We ran r²SCAN on N solute at the Σ3 (111)[1$\bar{1}$0] STGB in fcc Cu (replacing copper 1.1 Å from the grain-boundary plane, one solute atom for every 0.66 nm²) (remark: this method missed its lab check; the solute relaxes over 1 Å off that site) and found that its segregation energy from an interstitial site in bulk Cu (negative if bound) is 0.71 eV.